{"compound": "ZnGa2SnO6", "space_group": "P-3m1", "method": "r²SCAN+D3(BJ)", "remark": "doubtful", "c-axis phonon thermal conductivity κ_ph at T = 300 K [W/m-K]": 2.698}
{"compound": "CaLuZn4", "space_group": "F-43m", "method": "LDA", "calculated band gap [eV]": 0.00}